Simulation summary

crystal & symmetry & method & V/N [Å3/atom] \\
\hline
potassium cyanide & No. 123 & r²SCAN & 18.6 \\
NaBiTc$_2$O$_6$ & No. 31 & r²SCAN+rVV10 & 11.7 \\
CaLa$_2$ZrSe$_6$ & No. 14 & r²SCAN+rVV10 & 27.1 \\
W$_4$B & No. 119 & r²SCAN & 13.7 \\